| Crystal | Case | Theory | Average distance between the defect C atom and 2 neighboring Ga atoms [Å] |
|---|---|---|---|
| β-gallium oxide | gallium-carbon pair (Ga_i–C_O), charge state +1, 3-fold coordinated O site and 4-fold coordinated Ga site, C1 symmetry but close to Cs | HSE06 at r2SCAN's lattice | 1.851 |